## Cd₆S₅Se (P31m, No. 157)
PET-OMat-S (machine-learned potential) results
G_VRH: 16.80 GPa
E_Hill: 45.45 GPa
elastic modulus C11: 74.77 GPa
elastic modulus C12: 42.83 GPa
elastic modulus C13: 35.88 GPa
elastic modulus C33: 83.17 GPa

## Sn₂GeSi₇ (Imm2, No. 44)
PET-OMAD-S (machine-learned potential) results
G_VRH: 35.66 GPa
E_Hill: 91.90 GPa
νH: 0.288
Vickers hardness HV from an empirical formula: 5.385 GPa
longitudinal acoustic velocity (polycrystalline average): 5.701 km/s
transverse elastic wave velocity in the polycrystal: 3.108 km/s

## Ba₂CN₂Cl₂ (C2/m, No. 12)
HSE06 results
G_VRH: 13.23 GPa
E_Hill: 35.49 GPa
highest Γ-point phonon frequency of the simulation cell: 2033 cm^-1
νH: 0.341
longitudinal acoustic velocity (polycrystalline average): 3.876 km/s
transverse elastic wave velocity in the polycrystal: 1.902 km/s

## La₂AgCu (Fm3̄m, No. 225)
MACE-MPA-0 (machine-learned potential) results
G_VRH: 15.49 GPa
E_Hill: 42.05 GPa
elastic modulus C11: 64.11 GPa
elastic modulus C12: 41.54 GPa
elastic modulus C44: 19.15 GPa
νH: 0.357